Computed values

| compound | space group | system | theory | remark | result |
|---|---|---|---|---|---|
| Sr2CaSnSe4 | P2/m | - | r²SCAN | - | mean nearest-neighbour (NN) distance of selenium for a coordination number of 6 3.074 Å |
| Cd2Hg2ZnS5 | R3m | - | GGA-PBEsol | - | cell volume per atom 23.8 Å³/atom |
| TiNbSi | P4/nmm | - | r²SCAN | - | cell volume per atom 16.5 Å³/atom |
| Ba3S2Se | P-3m1 | - | GGA-PBEsol | - | directionally averaged long-wavelength refractive index 2.274; optical birefringence (extraordinary minus ordinary) -0.003 |
| MnAuCuGeSe₄ | I4̄ | - | HSE | - | maximum local spin moment 4.568 μ_B |
| RuWVTa | P4mm | uniaxial ε_[110] = -4.5%, ε_⊥ = 0 | PET-MAD-S 1.6 (machine-learned potential) | - | lowest optical-branch frequency at the BZ center (negative for an imaginary mode) 129.3 cm^-1 |
| Zn₂Cd₃S₄Se | R3m | -1% axial strain in the [112̄0] direction | GGA-PBEsol | without LO-TO splitting | highest-frequency Γ mode without LO–TO splitting 331 cm^-1 |
| CdSr₂Sb₂ | Cmc2₁ | uniaxial ε_[001] = +1%, ε_⊥ = 0 | HSE | - | theoretical direct band gap 1.259 eV; strain energy per atom 0.382 meV atom⁻¹; uniaxial normal stress (compression negative) 0.360 GPa |
| Cd₂Ru | I4/mcm | - | r2SCAN+D3(BJ) | - | formation energy 0.27 eV/atom |
| ScGaCu₂S₄ | I4̄2m | - | GGA-PBEsol | doubtful | static relative permittivity 11.4 |
| AgSbS₂ (silver antimony sulfide) | Pnma | - | rVV10 | - | B_0 37 GPa |
| NiCo₅Pd₂Ge₄ | Fmm2 | - | r²SCAN | doubtful | B_0 159 GPa |